DFT results

| formula | method | remark | energy difference E(surface bonds broken) − E(lowest intact form) [eV] |
|---|---|---|---|
| Bi_6 cluster on Si(100)-(2×1) with H on both dimer atoms, one apiece | r²SCAN+rVV10 | this method missed its lab check; reactions weren't searched for, so a lower one may exist | 0.04 |
| cluster of 3 Mo atoms on the bare RuO2(110) surface | PBEsol | the slab's magnetism may be an artefact; the same calculation in r2SCAN+rVV10 missed its lab check; reactions weren't searched for, so a lower one may exist | -3.84 |
| a 5-atom W cluster on bare β-Si3N4(0001) | r²SCAN+rVV10 | the surface is metastable, as it has a lower form; this method missed its lab check; reactions weren't searched for, so a lower one may exist | 0.00 |
| 5-atom Co cluster on TiN(111) terminated by a complete NH layer at the positions of the next N layer | r²SCAN+rVV10 | an idealized termination; this method missed its lab check; reactions weren't searched for, so a lower one may exist | -1.38 |
| 5-atom Co nucleus on low-cristobalite SiO2(101) covered with 4.9 Si-CH3 moieties per nm² | r²SCAN+rVV10 | this method missed its lab check; reactions weren't searched for, so a lower one may exist | -0.92 |
| supported Rh_4 cluster on 1L PtSe2 (1T polytype) | r²SCAN+rVV10 | this method missed its lab check; reactions weren't searched for, so a lower one may exist | -2.50 |
| supported W_5 cluster on 1L HfS2 (1T polytype) | r²SCAN+rVV10 | this method missed its lab check; reactions weren't searched for, so a lower one may exist | -2.01 |
| Pt_5 cluster adsorbed on Al(111) | r²SCAN+rVV10 | this method missed its lab check; reactions weren't searched for, so a lower one may exist | -3.23 |
| a 5-atom Ni cluster on θ-TaN(0001), with a full layer of NH in the places of the next N | PBEsol | an idealized termination; the same calculation in r2SCAN+rVV10 missed its lab check; reactions weren't searched for, so a lower one may exist | -1.30 |
| cluster of 3 Mo atoms on the bare NiAl(110) surface | r²SCAN+rVV10 | this method missed its lab check; reactions weren't searched for, so a lower one may exist | -0.46 |
| a 3-atom Ta cluster on a free monolayer of MoS2, with one top S in 16 missing | r²SCAN+rVV10 | this method missed its lab check; reactions weren't searched for, so a lower one may exist | -2.84 |
| Au_6 on clean monoclinic HfO2(-111) | r²SCAN+rVV10 | this method missed its lab check; reactions weren't searched for, so a lower one may exist | -0.09 |
| Ir3 adsorbed on clean wurtzite ZnO(10-10) | r²SCAN+rVV10 | this method missed its lab check; reactions weren't searched for, so a lower one may exist | -1.25 |
| Pt_5 cluster adsorbed on Ag(111) | r²SCAN+rVV10 | this method missed its lab check; reactions weren't searched for, so a lower one may exist | -0.60 |
| Co_5 on clean β-Mo2N(001) | PBEsol | the same calculation in r2SCAN+rVV10 missed its lab check; reactions weren't searched for, so a lower one may exist | -0.48 |
| cluster of 5 Ti atoms on the bare GaN(10-10) surface | r²SCAN+rVV10 | this method missed its lab check; reactions weren't searched for, so a lower one may exist | -3.00 |
| cluster of 3 Pd atoms on Ru(0001) precovered with 0.25 ML of O at hcp sites in a (2×2) pattern | r²SCAN+rVV10 | the slab's magnetism may be an artefact; this method missed its lab check; reactions weren't searched for, so a lower one may exist | -0.27 |
| cluster of 6 copper atoms on a (0001)-oriented 4H-SiC substrate passivated with one H per uppermost Si atom | r²SCAN+rVV10 | this method missed its lab check; reactions weren't searched for, so a lower one may exist | -1.52 |
| Au_5 on unpassivated Ge(100) p(2×2) (buckled-dimer reconstruction) | r²SCAN+rVV10 | this method missed its lab check; reactions weren't searched for, so a lower one may exist | -0.58 |
| Al_6 cluster adsorbed on Ti(0001) | PBEsol | the slab's magnetism may be an artefact; the same calculation in r2SCAN+rVV10 missed its lab check; reactions weren't searched for, so a lower one may exist | -0.44 |
| a 4-atom Ta cluster on bare tetragonal W2N(001), of the β-Mo2N type | PBEsol | the surface is metastable, as it has a lower form; the same calculation in r2SCAN+rVV10 missed its lab check; reactions weren't searched for, so a lower one may exist | -0.70 |
| supported Mo_5 cluster on 1L SnS2 (1T polytype) | r²SCAN+rVV10 | this method missed its lab check; reactions weren't searched for, so a lower one may exist | -7.44 |
| cluster of 5 Cu atoms on Si0.5Ge0.5(100)-2×1 whose dimer atoms are all singly H-terminated | r²SCAN+rVV10 | this method missed its lab check; reactions weren't searched for, so a lower one may exist | -1.10 |
| Rh_2/ML-WS2 (ML = monolayer) | r²SCAN+rVV10 | this method missed its lab check; reactions weren't searched for, so a lower one may exist | -0.01 |